V8N (P4_2/mnm) by optB86b-vdW (remark: doubtful: it includes the strain energy of another functional's geometry) -> energy of formation -0.37 eV/atom
AlCaBr6 (Fm-3m) by DFT-LDA -> energy of formation -1.41 eV/atom
Al6GaNP6 (Cm) by DFT (PBEsol) -> energy of formation -0.59 eV/atom
Ag3Sr (R-3m) by r2SCAN meta-GGA -> energy of formation -0.18 eV/atom